At the r2SCAN level, orthorhombic Ca2GaF7 (space group Pnma) shows an electron effective mass for density of states calculations of 0.59 m_0, a conduction-band effective DOS at room temperature of 1.1e+19 per cm³, an energy separation to the next conduction band of 1.20 eV, a hole effective mass mh* of 15 m_0, a density of states effective mass of holes of 14 m_0 and a valence-band effective DOS at room temperature of 1.3e+21 per cm³. At the r2SCAN+rVV10 level, monoclinic Ba2N2Te (space group C2/m) shows an electron effective mass for density of states calculations of 1.3 m_0, a conduction-band effective DOS at room temperature of 3.7e+19 per cm³, an energy offset of the next same-spin conduction band of 0.35 eV, a hole effective mass mh* of 4.7 m_0, a density of states effective mass of holes of 7.6 m_0 and a valence-band effective DOS at room temperature of 5.3e+20 per cm³. According to r2SCAN, rhombohedral Rb2CeZn3F12 (space group R-3m) has an electron effective mass for density of states calculations of 42 m_0, a conduction-band effective DOS at room temperature of 6.8e+21 per cm³, an energy separation to the next conduction band of 0.11 eV, a hole effective mass mh* of 1.4 m_0, a density of states effective mass of holes of 3.6 m_0 and a valence-band effective DOS at room temperature of 1.7e+20 per cm³. According to r2SCAN, tetragonal Cs2CaH4 (space group I4/mmm) has an electron effective mass for density of states calculations of 2.4 m_0, a conduction-band effective DOS at room temperature of 9e+19 per cm³, an energy separation to the next conduction band of 0.81 eV, a hole effective mass mh* of 1.4 m_0, a density of states effective mass of holes of 3.7 m_0 and a valence-band effective DOS at room temperature of 1.8e+20 per cm³.